Computed values

- V₂Hf₂SiGe (No. 63): r²SCAN avg. distance from Si to its 9 NNs 2.656 Å
- La4Cd2Zn2SbP3O4 (Fmm2): HSE06 (remark: doubtful: it includes the strain energy of another functional's geometry) alloy formation enthalpy from the P4̄m2 parent compounds La₂CdZnSb₂O₂ and La₂CdZnP₂O₂ 12.95 meV/atom